Simulation summary

GeSb<sub>3</sub>S<sub>6</sub> (110) (Cmc2<sub>1</sub>, no. 36)
functional: r²SCAN+rVV10
valence band maximum below the vacuum level: 4.83 eV

Ti<sub>6</sub>NbRh<sub>5</sub> (Immm, no. 71), compare: mixture
functional: LDA against the same mixture relaxed again
LDA energy relative to the mixture of competing phases: -36 meV/atom

titanium arsenide (P6<sub>3</sub>/mmc, no. 194)
functional: r2SCAN
ΔH<sub>f</sub>: -1.06 eV per atom

Zr<sub>3</sub>Ge (120) (P4<sub>2</sub>/n, no. 86)
functional: r2SCAN
work function: 3.64 eV

Fe<sub>64</sub>SnSi<sub>63</sub> (Pm-3m, no. 221)
functional: r2SCAN
calculated band gap: 0.00 eV

CsK<sub>2</sub>PdF<sub>5</sub> (P4/mbm, no. 127)
functional: G0W0@r²SCAN
calculated E<sub>g</sub>,dir − E<sub>g</sub> (G0W0, no excitonic effects): 0.00 eV

AgHf<sub>14</sub>ZrO<sub>32</sub> (10-2) (P1, no. 1)
functional: r2SCAN
surface formation energy: 1.48 J/m2

Sc2Ti2O7 (C2/m)
functional: r2SCAN
magnetic moment: 0.00 Bohr magnetons per atom

Ta<sub>3</sub>Al<sub>2</sub>Si<sub>4</sub> (001) (C2, no. 5)
functional: r2SCAN
surface formation energy: 2.22 J/m2

V<sub>2</sub>RuGe (100) (Ama2, no. 40)
functional: r2SCAN
work function: 4.15 eV

Ga<sub>3</sub>BN<sub>4</sub> (Cm, no. 8)
functional: a search for surface states (r²SCAN)
calculated energy depth to which empty surface states extend into the bandgap: 0.46 eV
calculated energy by which filled surface states extend into the bandgap: 0.00 eV
calculated part of the energy gap E<sub>g</sub> taken up by surface states: 0.46 eV

PdCd3 (I4/mmm), (001) surface
functional: r2SCAN
surface formation energy: 0.88 J/m2